rMS-RPBEl predicts that the (101̄0) rhombohedral Al1 Mg2 Pd4 Y1 surface (R3̄m, no. 166) (6.5 Å film) (remark: doubtful) has an average DOS within approximately ±0.2 eV of the Fermi level of 0.387 states/eV per atom.
r2SCAN predicts that the (001) surface of CaInF6 (Fm-3m) (8.6 Å film) has a nearest-neighbor distance averaged over all atoms of 2.088 angstrom, a film thickness (nucleus to nucleus) of 8.617 angstrom and a shortest interatomic contact of 2.053 angstrom.